Formula, Case, Functional, Remark, VDE (anion) [eV]
gaseous SiMeF3, name: trifluoro(methyl)silane, ωB97M-V//ωB97X-D3(BJ), not checked against measurements; the ion is at best metastable, 1.49
gaseous FCN, name: cyanogen fluoride, B2GP-PLYP-D3(BJ)//ωB97X-D3(BJ), not checked against measurements, 2.41
gaseous Co(OH)2, name: dihydroxocobalt, B2GP-PLYP-D3(BJ)//ωB97X-D3(BJ), not checked against measurements; spin-contaminated; an electronic state is unsure, 1.29
gaseous Mo(CO)(PF3), name: carbonyl(trifluorophosphine)molybdenum, PBE0-D3(BJ)//ωB97X-D3(BJ), not checked against measurements, 1.76